Computed values

* Sr₈Ag₂Au in C2/m, no. 12: DFT (r2SCAN) Sr 4d contribution to N(EF) in states per eV per Sr atom 0.84, Ag 4d contribution to N(EF) in states per eV per Ag atom 0.025, Au 5d contribution to N(EF) in states per eV per Au atom 0.024
* Co3In2Ge2 in C2/m: DFT (r2SCAN) Co 3d contribution to N(EF) in states per eV per Co atom 0.71, In 5s contribution to N(EF) in states per eV per In atom 0.017, In 5p contribution to N(EF) in states per eV per In atom 0.15, Ge 4s contribution to N(EF) in states per eV per Ge atom 0.034, Ge 4p contribution to N(EF) in states per eV per Ge atom 0.16
* Y₁₂Co₅Bi in Immm, no. 71: DFT (r2SCAN) Y 4d contribution to N(EF) in states per eV per Y atom 0.48, Co 3d contribution to N(EF) in states per eV per Co atom 0.40, Bi 6s contribution to N(EF) in states per eV per Bi atom 0.011, Bi 6p contribution to N(EF) in states per eV per Bi atom 0.14
* Hf₃PtN in Cmcm, no. 63: DFT (r2SCAN) Hf 5d contribution to N(EF) in states per eV per Hf atom 0.53, Pt 5d contribution to N(EF) in states per eV per Pt atom 0.23, N 2p contribution to N(EF) in states per eV per N atom 0.055
* TiTaFe2Ir2Al2 in P-4m2: DFT (r2SCAN) Ti 3d contribution to N(EF) in states per eV per Ti atom 0.21, Ta 5d contribution to N(EF) in states per eV per Ta atom 0.17, Fe 3d contribution to N(EF) in states per eV per Fe atom 0.45, Ir 5d contribution to N(EF) in states per eV per Ir atom 0.18, Al 3p contribution to N(EF) in states per eV per Al atom 0.10
* ScZr₂Bi in Cmcm, no. 63: DFT (r2SCAN) Sc 3d contribution to N(EF) in states per eV per Sc atom 1.59, Zr 4d contribution to N(EF) in states per eV per Zr atom 0.82, Bi 6s contribution to N(EF) in states per eV per Bi atom 0.010, Bi 6p contribution to N(EF) in states per eV per Bi atom 0.094
* Y₂AuZn₃Ga₄ in P-4m2, no. 115: DFT (r2SCAN) Y 4d contribution to N(EF) in states per eV per Y atom 0.60, Au 5d contribution to N(EF) in states per eV per Au atom 0.10, Zn 3d contribution to N(EF) in states per eV per Zn atom 0.014, Ga 4s contribution to N(EF) in states per eV per Ga atom 0.037, Ga 4p contribution to N(EF) in states per eV per Ga atom 0.30
* Ca₄Pd₃Bi₈ in P-4m2, no. 115: r²SCAN+rVV10 Ca 3d contribution to N(EF) in states per eV per Ca atom 0.36, Pd 4d contribution to N(EF) in states per eV per Pd atom 0.30, Bi 6s contribution to N(EF) in states per eV per Bi atom 0.021, Bi 6p contribution to N(EF) in states per eV per Bi atom 0.63
* Er₁₁In₆Ge₄ in I4/mmm, no. 139: DFT (r2SCAN) Er 5d contribution to N(EF) in states per eV per Er atom 0.43, In 5s contribution to N(EF) in states per eV per In atom 0.019, In 5p contribution to N(EF) in states per eV per In atom 0.38, Ge 4s contribution to N(EF) in states per eV per Ge atom 0.003, Ge 4p contribution to N(EF) in states per eV per Ge atom 0.13
* Gd2Ir3Al9 in Cmcm: DFT (r2SCAN) Gd 5d contribution to N(EF) in states per eV per Gd atom 0.57, Gd 4f contribution to N(EF) in states per eV per Gd atom 0.029, Ir 5d contribution to N(EF) in states per eV per Ir atom 0.27, Al 3p contribution to N(EF) in states per eV per Al atom 0.20
* La₈NiAl₂ in C2/m, no. 12: DFT (r2SCAN) La 5d contribution to N(EF) in states per eV per La atom 0.94, La 4f contribution to N(EF) in states per eV per La atom 0.12, Ni 3d contribution to N(EF) in states per eV per Ni atom 0.39, Al 3p contribution to N(EF) in states per eV per Al atom 0.29
* WFeRuIr in Pmmm, no. 47: DFT (r2SCAN) W 5d contribution to N(EF) in states per eV per W atom 0.51, Fe 3d contribution to N(EF) in states per eV per Fe atom 0.57, Ru 4d contribution to N(EF) in states per eV per Ru atom 0.62, Ir 5d contribution to N(EF) in states per eV per Ir atom 0.51